First-principles data

Within r²SCAN ΔSCF on r²SCAN+rVV10 geometries, a W atom (bonded to 6 Cl, and to O of the surface) of intact adsorbed WCl6 on amorphous HfO<sub>2</sub> with 6.7 OH groups/nm² (0.84 nm⁻² coverage) (remark: not checked against measurements; one small patch, and a learned potential made the glass; at best metastable, as a reacted form is lower; a bond of the surface opens; less sure, as electrons probably drifted into a level that the hole pulls down; less sure for a transition metal in a compound) is found to have a W 4f7/2 CLS relative to W coordinated to 6 Cl in an isolated WCl<sub>6</sub> molecule of -3.13 eV and an electronic relaxation part of the tungsten 4f7/2 XPS shift, referenced to W attached to 6 Cl in WCl<sub>6</sub> vapour of -1.18 eV.
Within RPBE ΔSCF on r²SCAN+rVV10 geometries, a W atom (in F4W; bonded to 4 F, and to Ta of the surface) of reacted WF6 (split into F4W (on Ta) and 2 × F (on Ta)) on adsorbate-free Ta (110) facet (0.81 nm⁻² coverage) (remark: not checked against measurements; other products may be lower; less sure for a transition metal in a compound) is found to have a XPS chemical shift of W 4f7/2 vs. W bonded to 6 F in WF<sub>6</sub>(g) (adsorbate-free surface work function added) of -8.19 eV.
A W atom (bonded to 6 F, and to Co of the surface) of intact adsorbed WF6 on adsorbate-free Co (0001) facet (1.19 nm⁻² coverage) was studied in RPBE ΔSCF on r²SCAN+rVV10 geometries (remark: not checked against measurements; partly dissociated, with a bond stretched by over 18%; about the mean of a spin-split line; less sure for a transition metal in a compound), where its XPS chemical shift of W 4f7/2 vs. W bonded to 6 F in WF<sub>6</sub>(g) (adsorbate-free surface work function added) equals -6.50 eV.
A W atom (in F5W; bonded to 5 F, and to 3 Pd of the surface) of the adsorbed product of the step WF6 → WF5* + F* on bare Pd(111) (coverage 0.95 per nm²) was studied in PBEsol ΔSCF on r²SCAN+rVV10 geometries (remark: not checked against measurements; the product may have lower forms; less sure for a transition metal in a compound), where its XPS chemical shift of W 4f7/2 vs. W bonded to 6 F in WF<sub>6</sub>(g) (adsorbate-free surface work function added) equals -5.71 eV.
Within r²SCAN ΔSCF on r²SCAN+rVV10 geometries, a W atom (in F5W; bonded to 5 F, and to P of the surface) of the adsorbed product of the step WF6 → WF5* + F* on bare InP(110) surface (0.68 nm⁻² coverage) (remark: not checked against measurements; the product may have lower forms; less sure, as electrons probably drifted into a level that the hole pulls down; less sure for a transition metal in a compound) is found to have a W 4f7/2 CLS relative to W coordinated to 6 F in an isolated WF<sub>6</sub> molecule of -5.57 eV and an electronic relaxation part of the tungsten 4f7/2 XPS shift, referenced to W attached to 6 F in WF<sub>6</sub> vapour of -4.08 eV.
A W atom (bonded to 2 O and 2 Cl, and to O of the surface) of intact adsorbed WO2Cl2 on low-cristobalite SiO<sub>2</sub> (101) facet terminated by single silanols at 4.9/nm² (0.61 nm⁻² coverage) was studied in r²SCAN ΔSCF on r²SCAN+rVV10 geometries (remark: not checked against measurements; less sure for a transition metal in a compound), where its W 4f7/2 core-level shift (CLS) referenced to W with 2 O and 2 Cl neighbors in the free WO<sub>2</sub>Cl<sub>2</sub> molecule equals -0.67 eV, its initial-state contribution to the W 4f7/2 core-level shift relative to W bonded to 2 O and 2 Cl in gas-phase WO<sub>2</sub>Cl<sub>2</sub> equals 0.17 eV and its final-state (relaxation) contribution to the W 4f7/2 binding-energy shift vs W bound to 2 O and 2 Cl in gaseous WO<sub>2</sub>Cl<sub>2</sub> equals -0.84 eV.
Within PBEsol ΔSCF on r²SCAN+rVV10 geometries, a W atom (bonded to 5 Cl, and to 3 Cu of the surface) of intact adsorbed WCl5 on bare Cu(111) (coverage 1.14 per nm²) (remark: not checked against measurements; may be in another magnetic state; less sure for a transition metal in a compound) is found to have a XPS chemical shift of W 4f7/2 vs. W bonded to 6 F in WF<sub>6</sub>(g) (adsorbate-free surface work function added) of -8.50 eV.